Computed values

1. triclinic NbWO5(OH) in #1: r²SCAN, static, by perturbation theory static Kurtz–Perry coefficient d_KP 21.29 pm/V, maximum static nonlinear optical coefficient d over all directions for parallel polarisations 34.19 pm/V
2. tetragonal Sr4SnS5 in #139: a calculation of effective masses (r²SCAN on HSE06's structure, without spin-orbit coupling) energy separation between the highest and second-highest valence bands at the VBM k-point 2.17 eV, minimum CB to CB+1 separation ΔE_min around the CBM 0.91 eV, closest approach in energy of the top valence band to the next lower band around the VBM 2.07 eV, mean m* of the heavier charge carrier (r²SCAN) 0.21 m_0
3. tetragonal RbAsO2 in #82: DFT (r2SCAN) pressure coefficient dν/dP of the highest optical mode at Γ 6.76 cm⁻¹ per GPa, Grüneisen constant of the highest-wavenumber vibration at the Brillouin zone centre 0.19, pressure slope dν/dP of the highest-wavenumber Raman band 6.76 cm⁻¹ per GPa, smallest zone-centre mode Grüneisen parameter γ_i (ω > 50 cm⁻¹) 0.07, bulk modulus from hydrostatic compression 24 GPa, ω_max(Γ) without LO-TO splitting 823 cm⁻¹
4. monoclinic Rb3CuAg2P2 in #12: DFT (r2SCAN) magnetization M 0.00 μB/atom